Formula, Theory, Remark, C-N bond length in the transition state (breaking bond) [Å], "Magnitude of the imaginary vibrational wavenumber at the saddle point, slab kept rigid [1/cm]", net charge on the adsorbate at the saddle point (Bader partitioning) [e], Zero-point energy correction to the forward activation energy [eV]
surface decomposition of CH3C(CH3)N* to CH3CCH3* + N* on the Al termination of Ni2Al3(10-11), rev-vdW-DF2, -, 2.47, 98, -2.78, -0.09
"CH2NH2(a) → CH2(a) + NH2(a), RuAl(110), Al/Ru termination", rev-vdW-DF2, further bonds break past the saddle, 2.09, 374, -0.83, -0.21